We ran GGA-PBEsol on the band of the bend of OH bonded to Si (mixed with the rock of CH3 bonded to N; the higher in wavenumber of 2 such; one mode per cell) at the reacting site after the step O-HfCl3* + MeNH2 → O-HfCl2(NHMe)* + HCl (earlier: HfCl4 binds at O-H and loses Cl as HCl) on α-cristobalite SiO2(101) with a single-silanol density of 4.9 nm⁻² (1.6 nm² per periodic cell) (remark: not checked against measurements; another conformer than in r2SCAN+rVV10; the product may have lower forms) and found that its infrared intensity (per cell, field normal to the surface) is 9.8 km/mol.
We ran rev-vdW-DF2 on the band of the bend of GeH bonded to Ge and two Si (2 modes per cell) at the reacting site after the step SiH3CH3(g) → SiH2CH3* + H* (at two bonded surface atoms (bare Ge and bare Ge)) on otherwise H-passivated (110) surface of Si (1.3 nm² per periodic cell) (remark: not checked against measurements; the product may have lower forms) and found that its infrared intensity (per cell, field normal to the surface) is 1.1 km/mol.